Simulation summary

Q: What does HSE06 hybrid DFT give for KNa3TcO5 in C2/m?
A: The calculated least direct gap is 1.87 eV.

Task: estimate the r2SCAN meta-GGA result for La3Pd4Ga4 in Immm.
Answer: volume 21.5 Å³ per atom

Task: estimate the r2SCAN+rVV10 result for GeTeSe in P21/m.
Answer: elastic constant (C44) 35.3 GPa, elastic constant (C55) 13.0 GPa, elastic constant (C66) 29.6 GPa, elastic constant (C15) 4.9 GPa, elastic constant (C25) 1.5 GPa and elastic constant (C35) -1.6 GPa

Task: estimate the r2SCAN+U result for Ba₂CoPdO₆ in C2/m, No. 12.
Answer: log moment slope with log volume 0.25 and hydrostatic bulk modulus 111 GPa

Q: What does r2SCAN meta-GGA give for V₄WRu₅ in P4/mmm, No. 123 (remark: metallic, and in good metals electrons carry most of the heat)?
A: The bulk over shear modulus is 2.96, the longitudinal sound speed is 6.03 km/s, the transverse sound speed is 2.91 km/s, the mean sound speed is 3.27 km/s, the Debye temperature is 407 K and the minimum lattice thermal conductivity is 1.2 W/(m K).

Q: What does r2SCAN meta-GGA give for LaCu4Sb3 in P4/mmm?
A: The reflectance (450 nm) is 56 %, the reflectance (550 nm) is 54 %, the reflectance (633 nm) is 53 % and the reflectance (650 nm) is 53 %.

Task: estimate the r2SCAN meta-GGA result for Ni₃Ir in P6₃/mmc, No. 194.
Answer: reflectance (450 nm) 67 %, reflectance (550 nm) 66 %, reflectance (633 nm) 68 % and reflectance (650 nm) 68 %

Q: What does r2SCAN+rVV10 give for Cs₃KS₄ in Immm, No. 71?
A: The quadrupole coupling size (S) is 46.3 MHz and the highest NQR line (S) is 23.2 MHz.

Q: What does r2SCAN meta-GGA give for BaRhBN in P4/nmm, No. 129?
A: The interband ε2 (3 eV) is 8.3 and the interband ε2 (5 eV) is 4.1.

Task: estimate the r2SCAN meta-GGA result for SrPdGaSi₂ in I-4m2, No. 119.
Answer: permittivity at 633 nm (ε1) 5.0 and permittivity at 633 nm (ε2) 17

Q: What does r2SCAN meta-GGA give for SrPd3In2 in P6/mmm?
A: The mean Bader basin volume (Sr) is 20.0 Å³, the mean Bader basin volume (Pd) is 22.7 Å³ and the mean Bader basin volume (In) is 19.4 Å³.

Q: What does r2SCAN+rVV10 give for K₂VS₃ in P-1, No. 2?
A: The energy above hull is 2 meV/atom, the cohesive energy is 4.05 eV/atom and the density is 2.33 g/cm³.

Q: What does r2SCAN+U give for Ni₃Mn₃Te₂O₁₆ in Cm, No. 8?
A: The other spins edge below the valence band top is 0.50 eV and the other spins edge above the conduction band bottom is 1.43 eV.

Task: estimate the r2SCAN meta-GGA result for CuNiTe₃ in Cmc2₁, No. 36.
Answer: electrons per atom (filled shells, Te 5p) 4.3 and band centre from the Fermi level (filled shells, Te 5p) -3.78 eV

Task: estimate the r2SCAN+rVV10 result for RbSmGeS₄ in P2₁/m, No. 11.
Answer: electron mass (along b) 0.46 m_e, electron mass (at 2° from a) 0.80 m_e and electron mass (at 2° from the normal to the ab plane) 21 m_e

Q: What does r2SCAN meta-GGA give for Zr₃Bi in P2₁/m, No. 11?
A: The colour CIELAB (L*) is 76, the colour CIELAB (a*) is 0.00, the colour CIELAB (b*) is 0.00 and the colour CIELAB (C*) is 0.00.